Crystal & Symmetry & System & Theory & Lowest optical phonon at the zone centre (negative if imaginary) [cm⁻¹] \\
\hline
Hg2Zn4S3Se3 & P3m1 & +2% uniaxial strain along [0001], other dimensions held & Stillinger-Weber (force field) & 28.01 \\